At the PBEsol level, the neutral In$_{i}$ defect in trigonal ordered In$_{0.5}$Al$_{0.5}$N (P3m1) (36-atom cell, from the pure elements) shows an E$_f$ of 8.25 eV.
According to PBEsol, the neutral C$_{i}$ defect in Al (27-atom cell, from the pure elements) (remark: doubtful) has an E$_f$ of 1.41 eV.